| Compound | Case | Method | Remark | Energy of the segregated solute minus that of the solute on a substitutional site in bulk NiSi2 [eV] |
|---|---|---|---|---|
| Mn at a Si site of the [001] Σ5 (210) symmetric tilt grain boundary in C1 (CaF2-type) NiSi2 | Si substitutional site, 2.3 Å off the boundary plane, 1 solute/1.30 nm² | r2SCAN meta-GGA | not checked against measurements | -0.01 |